DFT results

At the DFT-PBEsol level, Al6As4PSb [Cm, No. 8] (remark: doubtful: it includes the strain energy of another functional's geometry) shows an excess enthalpy over a mechanical mixture of Imm2 Al3PAs2 and Imm2 Al3SbAs2 of 8.722 meV/atom.
According to DFT (LDA), Al12As8PSb3 [Cm, No. 8] (remark: doubtful: it includes the strain energy of another functional's geometry) has an excess enthalpy over a mechanical mixture of Imm2 Al3PAs2 and Imm2 Al3SbAs2 of 5.763 meV/atom.